Compound & Symmetry & Functional & Enthalpy of formation [eV per atom] \\
\hline
K3NpO2F5 & I4_1/amd, tetragonal & r²SCAN+U & -3.16 \\